We ran r2SCAN with a full core hole on an O atom (neighbours Zn at 1.88 Å (which has 4 O), Zn at 1.94 Å (5 O), Zn at 1.98 Å (4 O), Zn at 2.01 Å (4 O)) in amorphous InZnO_x (In/Zn = 1/5) (undefected host, quenched structure no. 4, broadening width 1 eV, energies corrected to reproduce the experimental peak in ZnO) (remark: not checked against measurements; a learned potential made the glass) and found that its peak cross-section of the O K-edge absorption (1st of 4 peaks) is 0.83 Mb, its peak cross-section of the O K-edge absorption (2nd of 4 peaks) is 0.95 Mb, its peak cross-section of the O K-edge absorption (3rd of 4 peaks) is 0.77 Mb and its peak cross-section of the O K-edge absorption (4th of 4 peaks) is 0.40 Mb.

When an O atom (neighbours Ga at 1.86 Å (which has 4 O), Zn at 1.95 Å (4 O), Zn at 1.97 Å (4 O), In at 2.32 Å (6 O)) in amorphous InGaZnO_x (In/Ga/Zn molar ratio 1/3/2) (undefected host, quenched structure no. 7, broadening width 1 eV, energies corrected to reproduce the experimental peak in ZnO) is calculated with LAK with a full core hole on r2SCAN geometries (remark: not checked against measurements; a learned potential made the glass), the peak cross-section of the O K-edge absorption (1st of 3 peaks) is 1.29 Mb, the peak cross-section of the O K-edge absorption (2nd of 3 peaks) is 0.89 Mb and the peak cross-section of the O K-edge absorption (3rd of 3 peaks) is 0.41 Mb.

We ran r2SCAN with half a core hole on an O atom (neighbours Ga at 1.91 Å (which has 4 O), Ga at 2.00 Å (5 O), In at 2.18 Å (5 O), In at 2.33 Å (6 O)) in amorphous InGaO_x (In/Ga = 1/5) (undefected host, quenched structure no. 5, broadening width 1 eV, energies corrected to reproduce the experimental peak in ZnO) (remark: not checked against measurements; a learned potential made the glass) and found that its peak cross-section of the O K-edge absorption (1st of 4 peaks) is 1.03 Mb, its peak cross-section of the O K-edge absorption (2nd of 4 peaks) is 1.35 Mb, its peak cross-section of the O K-edge absorption (3rd of 4 peaks) is 1.19 Mb and its peak cross-section of the O K-edge absorption (4th of 4 peaks) is 0.47 Mb.

We ran LAK with a full core hole on r2SCAN geometries on an O atom (neighbours Ga at 1.84 Å (which has 4 O), In at 2.10 Å (5 O), In at 2.11 Å (5 O)) in amorphous InGaO_x (In/Ga = 2/1) (undefected host, quenched structure no. 8, broadening width 1 eV, energies corrected to reproduce the experimental peak in ZnO) (remark: not checked against measurements; a learned potential made the glass) and found that its peak cross-section of the O K-edge absorption (1st of 3 peaks) is 0.98 Mb, its peak cross-section of the O K-edge absorption (2nd of 3 peaks) is 0.97 Mb and its peak cross-section of the O K-edge absorption (3rd of 3 peaks) is 0.36 Mb.

We ran LAK with a full core hole on r2SCAN geometries on an O atom (neighbours Ga at 2.01 Å (which has 4 O), Ga at 2.01 Å (4 O), Zn at 2.06 Å (4 O), Zn at 2.14 Å (4 O); 2.21 Å from the defect) at an O vacancy (charge +2; the missing O was bonded to 1 In, 1 Ga and 2 Zn; nearest metals Zn at 2.1 Å, Zn at 2.2 Å, In at 2.4 Å, Ga at 2.5 Å and In at 3.0 Å) in amorphous InGaZnO_x (In/Ga/Zn molar ratio 2/1/3) (spectrum broadened by 1 eV, photon energies calibrated using the experimental ZnO peak) (remark: not checked against measurements; a learned potential made the glass) and found that its peak cross-section of the O K-edge absorption (the only peak) is 1.78 Mb.

When an O atom (neighbours In at 2.05 Å (which has 5 O), In at 2.11 Å (6 O), In at 2.12 Å (5 O)) in amorphous In-Ga oxide (In:Ga = 3:1) (defect-free, quenched sample 8, 1 eV broadening, energy scale calibrated to ZnO's measured peak) is calculated with LAK with a full core hole on r2SCAN geometries (remark: not checked against measurements; a learned potential made the glass), the peak cross-section of the O K-edge absorption (1st of 5 peaks) is 1.10 Mb, the peak cross-section of the O K-edge absorption (2nd of 5 peaks) is 0.83 Mb, the peak cross-section of the O K-edge absorption (3rd of 5 peaks) is 0.51 Mb, the peak cross-section of the O K-edge absorption (4th of 5 peaks) is 0.45 Mb and the peak cross-section of the O K-edge absorption (5th of 5 peaks) is 0.51 Mb.

When an O atom (of a hydroxyl; neighbours Ga at 2.09 Å (which has 5 O), In at 2.23 Å (5 O), In at 2.35 Å (6 O); H at 1.007 Å; 1.01 Å from the defect) at interstitial H (charge +1; as a hydroxyl; nearest metals Ga at 2.3 Å, In at 2.4 Å, In at 2.6 Å, Ga at 2.7 Å and In at 2.9 Å) in amorphous In-Ga oxide (In:Ga = 1:2) (1 eV broadening, energy scale calibrated to ZnO's measured peak) is calculated with r2SCAN with a full core hole (remark: not checked against measurements; a learned potential made the glass), the peak cross-section of the O K-edge absorption (1st of 3 peaks) is 0.80 Mb, the peak cross-section of the O K-edge absorption (2nd of 3 peaks) is 0.78 Mb and the peak cross-section of the O K-edge absorption (3rd of 3 peaks) is 1.28 Mb.

When an O atom (neighbours Zn at 1.91 Å (which has 4 O), In at 2.11 Å (6 O), In at 2.14 Å (6 O)) in amorphous InGaZnO_x (In/Ga/Zn molar ratio 10/1/1) (undefected host, quenched structure no. 6, broadening width 1 eV, energies corrected to reproduce the experimental peak in ZnO) is calculated with LAK with a full core hole on r2SCAN geometries (remark: not checked against measurements; a learned potential made the glass), the peak cross-section of the O K-edge absorption (1st of 3 peaks) is 0.88 Mb, the peak cross-section of the O K-edge absorption (2nd of 3 peaks) is 0.90 Mb and the peak cross-section of the O K-edge absorption (3rd of 3 peaks) is 0.35 Mb.

When an O atom (neighbours Zn at 1.92 Å (which has 4 O), Zn at 1.96 Å (4 O), Zn at 2.04 Å (5 O), Zn at 2.07 Å (4 O)) in amorphous Ga-Zn oxide (Ga:Zn = 1:5) (defect-free, quenched sample 3, 1 eV broadening, energy scale calibrated to ZnO's measured peak) is calculated with r2SCAN with half a core hole (remark: not checked against measurements; a learned potential made the glass), the peak cross-section of the O K-edge absorption (1st of 2 peaks) is 1.12 Mb and the peak cross-section of the O K-edge absorption (2nd of 2 peaks) is 0.93 Mb.

We ran r2SCAN with a full core hole on an O atom (neighbours Ga at 1.84 Å (which has 5 O), In at 2.03 Å (5 O), In at 2.15 Å (6 O)) in amorphous In-Ga-Zn oxide (In:Ga:Zn = 3:2:1) (defect-free, quenched sample 4, 1 eV broadening, energy scale calibrated to ZnO's measured peak) (remark: not checked against measurements; a learned potential made the glass) and found that its peak cross-section of the O K-edge absorption (1st of 2 peaks) is 0.81 Mb and its peak cross-section of the O K-edge absorption (2nd of 2 peaks) is 1.19 Mb.

We ran r2SCAN with half a core hole on an O atom (of a hydroxyl; neighbours Ga at 2.04 Å (which has 5 O), Zn at 2.16 Å (5 O), In at 2.18 Å (6 O); H at 1.001 Å; 1.0 Å from the defect) at interstitial H (charge +1; as a hydroxyl; nearest metals Zn at 2.3 Å, Ga at 2.4 Å, Zn at 2.4 Å, In at 2.6 Å and Zn at 2.7 Å) in melt-quenched amorphous InGaZnO4 (quench rate 3 K/ps) (spectrum broadened by 1 eV, photon energies calibrated using the experimental ZnO peak) (remark: not checked against measurements; a learned potential made the glass) and found that its peak cross-section of the O K-edge absorption (1st of 3 peaks) is 0.85 Mb, its peak cross-section of the O K-edge absorption (2nd of 3 peaks) is 1.36 Mb and its peak cross-section of the O K-edge absorption (3rd of 3 peaks) is 1.29 Mb.

We ran r2SCAN with a full core hole on an O atom (neighbours In at 2.12 Å (which has 5 O), In at 2.14 Å (6 O), In at 2.22 Å (5 O), In at 2.28 Å (6 O)) in am-In2O3 (undefected host, quenched structure no. 7, broadening width 1 eV, energies corrected to reproduce the experimental peak in ZnO) (remark: not checked against measurements; a learned potential made the glass) and found that its peak cross-section of the O K-edge absorption (1st of 2 peaks) is 1.36 Mb and its peak cross-section of the O K-edge absorption (2nd of 2 peaks) is 0.81 Mb.

We ran r2SCAN with a full core hole on an O atom (neighbours Zn at 2.05 Å (which has 4 O), In at 2.15 Å (5 O), In at 2.16 Å (6 O), In at 2.41 Å (6 O); 2.56 Å from the defect) at an O vacancy (charge +2; the missing O was bonded to 3 In and 2 Zn; nearest metals In at 2.3 Å, Zn at 2.5 Å, In at 2.5 Å, Zn at 2.5 Å and In at 2.6 Å) in amorphous InGaZnO_x (In/Ga/Zn molar ratio 4/1/1) (spectrum broadened by 1 eV, photon energies calibrated using the experimental ZnO peak) (remark: not checked against measurements; a learned potential made the glass; includes a lasting rearrangement of the glass) and found that its peak cross-section of the O K-edge absorption (1st of 2 peaks) is 1.35 Mb and its peak cross-section of the O K-edge absorption (2nd of 2 peaks) is 0.79 Mb.

We ran r2SCAN with half a core hole on an O atom (neighbours Zn at 1.91 Å (which has 4 O), Zn at 2.04 Å (5 O), In at 2.11 Å (5 O), In at 2.24 Å (6 O)) in amorphous InGaZnO_x (In/Ga/Zn molar ratio 3/1/1) (undefected host, quenched structure no. 8, broadening width 1 eV, energies corrected to reproduce the experimental peak in ZnO) (remark: not checked against measurements; a learned potential made the glass) and found that its peak cross-section of the O K-edge absorption (1st of 4 peaks) is 1.04 Mb, its peak cross-section of the O K-edge absorption (2nd of 4 peaks) is 1.03 Mb, its peak cross-section of the O K-edge absorption (3rd of 4 peaks) is 0.77 Mb and its peak cross-section of the O K-edge absorption (4th of 4 peaks) is 0.47 Mb.

We ran r2SCAN with a full core hole on an O atom (neighbours Zn at 2.05 Å (which has 4 O), In at 2.15 Å (6 O), In at 2.17 Å (6 O), In at 2.20 Å (3 O); 3.39 Å from the defect) at an O vacancy (charge 0; the missing O was bonded to 1 In and 2 Ga; nearest metals In at 1.5 Å, Ga at 1.7 Å, Ga at 2.8 Å, Zn at 3.2 Å and Zn at 3.3 Å) in amorphous InGaZnO_x (In/Ga/Zn molar ratio 2/1/1) (spectrum broadened by 1 eV, photon energies calibrated using the experimental ZnO peak) (remark: not checked against measurements; a learned potential made the glass) and found that its peak cross-section of the O K-edge absorption (1st of 4 peaks) is 0.91 Mb, its peak cross-section of the O K-edge absorption (2nd of 4 peaks) is 0.87 Mb, its peak cross-section of the O K-edge absorption (3rd of 4 peaks) is 0.57 Mb and its peak cross-section of the O K-edge absorption (4th of 4 peaks) is 0.33 Mb.

We ran r2SCAN with half a core hole on an O atom (neighbours In at 2.02 Å (which has 4 O), In at 2.08 Å (6 O), In at 2.18 Å (6 O)) in amorphous InGaZnO_x (In/Ga/Zn molar ratio 2/3/1) (undefected host, quenched structure no. 4, broadening width 1 eV, energies corrected to reproduce the experimental peak in ZnO) (remark: not checked against measurements; a learned potential made the glass) and found that its peak cross-section of the O K-edge absorption (1st of 4 peaks) is 1.12 Mb, its peak cross-section of the O K-edge absorption (2nd of 4 peaks) is 0.87 Mb, its peak cross-section of the O K-edge absorption (3rd of 4 peaks) is 0.66 Mb and its peak cross-section of the O K-edge absorption (4th of 4 peaks) is 0.55 Mb.